According to PBEsol, a cell of 16 MgO formula units in the NaCl structure with 2 Be substituting for Mg (one special quasirandom structure, (001) film biaxially strained by -1%, space group P1, pseudocubic a ≤ b) (remark: not checked against measurements; includes local shifts around the defects) has a polar displacement parallel to a averaged over magnesium sites of 0.024 Å, an average polar shift of Mg in the b direction of 0.009 Å, an average c-axis polar displacement of magnesium atoms of 0.030 Å and a P_ion (formal charges) of 18.9 μC cm⁻².